DFT results

At the r2SCAN+rVV10 level, C18H26N2O20Yb2 (P-1) shows a NN H–O separation of 0.98 Å, a NN H–C separation of 1.08 Å, a NN C–O separation of 1.25 Å, a NN N–C separation of 1.33 Å, a shortest C–C bond length of 1.39 Å and a NN Yb–O separation of 2.21 Å. According to DFT (r2SCAN), Ti6FeS2 (P-62m) has a NN Ti–Fe separation of 2.38 Å and a NN Ti–S separation of 2.56 Å. At the r2SCAN+rVV10 level, VSiTe3 (P-1) shows a shortest Si–Si bond length of 2.28 Å, a NN Si–Te separation of 2.50 Å and a NN V–Te separation of 2.75 Å. At the DFT (r2SCAN) level, ScZn2In (Amm2) shows a shortest Zn–Zn bond length of 2.73 Å, a NN Sc–Zn separation of 2.79 Å and a NN Zn–In separation of 2.86 Å. According to DFT (r2SCAN), NbPd7Pt4 (P-1) has a NN Nb–Pt separation of 2.72 Å, a shortest Pt–Pt bond length of 2.73 Å, a NN Pd–Pt separation of 2.74 Å and a shortest Pd–Pd bond length of 2.75 Å. At the r2SCAN+rVV10 level, K3MnU2Se6 (C2/m) shows a NN Mn–Se separation of 2.81 Å, a NN U–Se separation of 2.87 Å and a NN K–Se separation of 3.25 Å. According to DFT (r2SCAN), Ag4Zn2In (P1) has a NN Ag–Zn separation of 2.74 Å, a shortest Ag–Ag bond length of 2.82 Å and a NN Ag–In separation of 2.86 Å. At the DFT (r2SCAN) level, Co2IrPd (P4/mmm) shows a NN Co–Ir separation of 2.60 Å and a NN Co–Pd separation of 2.66 Å. According to DFT (r2SCAN), Cs2ZnSiO4 (Cmc21) has a NN Si–O separation of 1.63 Å, a NN Zn–O separation of 1.92 Å and a NN Cs–O separation of 2.99 Å. According to r2SCAN+rVV10, YAgUS4 (Imma) has a NN Ag–S separation of 2.57 Å, a NN U–S separation of 2.69 Å and a NN Y–S separation of 2.73 Å. At the DFT (r2SCAN) level, La4Zn2Al (R-3m) shows a NN La–Zn separation of 3.12 Å and a NN La–Al separation of 3.28 Å. At the DFT (r2SCAN) level, Na2LiMnAs2 (Ibam) shows a NN Mn–As separation of 2.51 Å, a NN Li–As separation of 2.64 Å and a NN Na–As separation of 3.02 Å.